Computed values

## IrNi2Si6 (P-3m1, no. 164)
rVV10 results
enthalpy of formation: -0.28 eV per atom

## K2Bi4S7 (C2/c, no. 15)
PET-OMAD-S (machine-learned potential) results
enthalpy of formation: -0.60 eV per atom

## GaAlNAs (R3m)
vdW-DF-cx results
remark: doubtful: it includes the strain energy of another functional's geometry
enthalpy of formation: -0.21 eV per atom

## Li2BaSrH6 (P4/mmm, no. 123)
PET-MAD-S 1.6 (machine-learned potential) results
enthalpy of formation: -0.60 eV per atom

## L12 NbRu3 (Pm-3m, no. 221)
DFT (PBEsol) results
enthalpy of formation: -0.13 eV per atom

## Ti2NbN3 (P-3m1, no. 164)
BLYP results
enthalpy of formation: -1.43 eV per atom

## Sr2HfRuO6 (C2/m, no. 12)
MS2 results
remark: doubtful: it includes the strain energy of another functional's geometry
enthalpy of formation: -2.78 eV per atom

## SrPbZr2O6 (P4/mmm)
PW91 results
enthalpy of formation: -3.00 eV per atom

## Ba2TiMnO6 (Fm-3m, no. 225)
DFT (PBEsol) results
remark: not the ground state
enthalpy of formation: -2.76 eV per atom

## PbHfO3 (lead hafnate) (I4/mcm, no. 140)
DFT (r2SCAN) results
enthalpy of formation: -2.85 eV per atom

## Ir4CoCu4Al7 (Cmm2, no. 35)
DFT (PBE) results
remark: doubtful: it includes the strain energy of another functional's geometry
enthalpy of formation: -0.49 eV per atom

## MgCNi3 (Pm-3m)
LAK results
remark: doubtful: it includes the strain energy of another functional's geometry
enthalpy of formation: -0.03 eV per atom

## PNbSe4 (Cmmm)
PET-OMat-S (machine-learned potential) results
enthalpy of formation: -0.17 eV per atom

## W2Se3Te (P-3m1), P-3m1 order with 5% unlike pairs
PBE+D3(BJ) results
enthalpy of formation: -0.42 eV per atom

## Hf2Sn2S7Se (Cm)
DFT (PBE) results
remark: doubtful: it includes the strain energy of another functional's geometry
enthalpy of formation: -0.89 eV per atom

## ZrWN2 (P-3m1)
revTPSS results
remark: doubtful: it includes the strain energy of another functional's geometry
enthalpy of formation: -0.82 eV per atom